DFT results

KGe$_{5}$As$_{5}$P$_{2}$ [No. 26] by PBEsol, on the structure from r2SCAN+rVV10, of the electrons alone, at long wavelengths => refractive index calculated with the PBEsol functional 2.969, optical birefringence from the PBEsol functional 1.240